compound & system & method & oxygen-17 quadrupole coupling constant (QCC) [MHz] & net spin within the atom's Voronoi cell [electrons] \\
\hline
monoclinic HfO$_2$ & Zr$_{\mathrm{Hf}}$–Y$_{\mathrm{Hf}}$ center, charge 0, spin 1/2, about C1 symmetry, nucleus: O with 3 Hf at 2.04 to 2.16 Å, 2.74 Å from the atom with the most spin & r2SCAN on HSE06 geometries & -1.51 & 0.085 \\